Computed values

| Compound | Symmetry | System | experiment | Theory | Theoretical widest DOS gap near the Fermi level EF [eV] | Theoretical HOMO-LUMO energy gap ΔEHL [eV] |
|---|---|---|---|---|---|---|
| ordered In0.25Ga0.75Se | P3m1, trigonal | - | - | HSE06@PBE | 1.237 | 1.237 |
| 2H-MoSe2 | P6_3/mmc, hexagonal | neutral Li interstitial defect (Li_i), 24-atom cell | undoped MoSe2 (2H, P63/mmc): band gap = 1.1 eV (indirect, bulk) | PBE+D3(BJ) | 0.637 | 0.000 |